## amorphous In-Ga-O with In:Ga = 1:5, Ga atom (neighbours O at 1.87, 1.87 and 1.91 Å; H at 1.62 Å; nearest metal Ga at 2.98 Å; 1.62 Å from the defect) at an O vacancy holding one H (charge -1; as H on metal; the missing O was bonded to 3 Ga; nearest metals Ga at 1.8 Å, Ga at 1.8 Å, Ga at 2.6 Å, Ga at 3.4 Å and Ga at 3.5 Å)
r²SCAN results
remark: not checked against measurements; a learned potential made the glass; metals trap two of the electrons, and in HSE06 such forms are almost never as stable as charge +1; includes a lasting rearrangement of the glass; without the cell's charged background, about 0.2 eV higher per unit of positive charge; with the core hole its sign may differ
initial-state Ga 1s binding-energy shift (relative to its element's mean in the defect-free film): 0.73 eV
initial-state Ga 1s binding-energy shift (relative to the same atom without the defect): 0.35 eV

## parallel MoSi2N4 bilayer sliding from AbBcBbA BcCaCcB to AbBcBbA CaAbAaC stacking, at +2% biaxial strain, sites lettered from the bottom, anions in capitals
optB86b-vdW results
remark: not checked against measurements
lattice constant (fixed at the lone layer's with this strain): 2.961 Å
change in the electrostatic potential step (vacuum above minus below): -345.9 mV
switchable 2D polarization (half the magnitude of the change in the vertical dipole per area): 1.531 pC/m
peak interlayer shear stress: 529 MPa
2D elastic constant C11 of one layer: 475.8 N/m
2D elastic constant C12 of one layer: 121.1 N/m

## adsorbate-free CoSi2(111) cut to expose an intact Si-Co-Si sandwich layer, surface Si atom (bonded to 3 Co and 2 Si, and to Cl of the adsorbate; level with the adsorbate-free surface's top heavy atom; one of 2 alike) beside intact adsorbed MoCl5, coverage 0.91 per nm²
r2SCAN on r2SCAN+rVV10 geometries results
remark: at best metastable, as a reacted form is lower
Bader charge of Si (ground state): 0.71 e
Bader charge of Si (with the core hole, counting its charge): -0.19 e
range of the initial-state Si 2p3/2 shifts over the like atoms (highest less lowest): 0.21 eV

## SnSe2/CuBiP2Se6 heterostructure (monolayer on polar monolayer), √3×√3 on 1×1 cells, rotated by 30°, the polar layer strained to fit, the polar layer's dipole towards SnSe2, which lies on its side with the Cu
HSE06 on r2SCAN+rVV10 geometries results
remark: not checked against measurements
valence band offset (SnSe2's edge minus the polar layer's): -0.376 eV
valence band edge of SnSe2 relative to the vacuum below the polar layer: -6.706 eV
conduction band edge of SnSe2 relative to the vacuum below the polar layer: -5.224 eV

## gaseous ZnMe(NEtMe), name: (ethylmethylamido)(methyl)zinc
G0W0@ωB97X-D3(BJ)//ωB97X-D3(BJ) results
remark: not checked against measurements
binding energy of occupied level 8 (counted from the highest, with levels of like energy grouped): 14.2 eV
binding energy of occupied level 9 (counted from the highest, with levels of like energy grouped): 14.8 eV
binding energy of occupied level 10 (counted from the highest, with levels of like energy grouped): 15.2 eV
binding energy of occupied level 11 (counted from the highest, with levels of like energy grouped): 15.6 eV
binding energy of occupied level 12 (counted from the highest, with levels of like energy grouped): 16.6 eV
binding energy of occupied level 13 (counted from the highest, with levels of like energy grouped): 16.6 eV

## aqueous cleavage of the Si-O bond of SiF-O at a corner of the cage Si4O6, whose other corners bear H (a cluster model of SiO2) by water (helped by H3PO4), 3 further explicit waters, etchant at 1 mol/L, associative path
ωB97M-V/C-PCM//B3LYP-D4 results
remark: this method missed its lab check
Gibbs energy of the reactant complex relative to the separated reactants (25 °C): 23.9 kJ/mol
Gibbs energy of the first transition state relative to the separated reactants (Si-O forms, 25 °C): 41.0 kJ/mol
Gibbs energy of the first intermediate relative to the separated reactants (adduct, 25 °C): 29.2 kJ/mol
Gibbs energy of the second transition state relative to the separated reactants (2 H transfers, 25 °C): 51.6 kJ/mol
Gibbs energy of the second intermediate relative to the separated reactants (adduct, 25 °C): 32.2 kJ/mol
Gibbs energy of the third transition state relative to the separated reactants (Si-O breaks and H transfer, 25 °C): 35.2 kJ/mol

## amorphous In-Ga-Zn oxide (In:Ga:Zn = 1:3:6), Zn atom (bonded to 4 O at 1.90 to 2.10 Å), defect-free, quenched sample 8
r²SCAN results
remark: such values missed their lab check; a learned potential made the glass
quadrupole coupling C_Q of ⁶⁷Zn: -19.9 MHz
field-gradient asymmetry η: 0.67

## Ni atom dissolved interstitially in amorphous Hf2Si2O5N2, charge +2, Fermi level at mid-gap, mean over cells' lowest sites
r²SCAN results
remark: not checked against measurements; a learned potential made the glass
solution energy (against bulk Ni): 1.41 eV
solution energy (against a free Ni atom): -3.18 eV